orthorhombic TiGeO$_{4}$ [Cmmm, no. 65], element: Li by the filling of voids (r2SCAN) => number of Li atoms inserted per formula unit 2
trigonal NiAsO$_{3}$ [P$\bar{3}$1m, no. 162], element: Li by the filling of voids (a learned potential's choice of filling) => number of Li atoms inserted per formula unit 1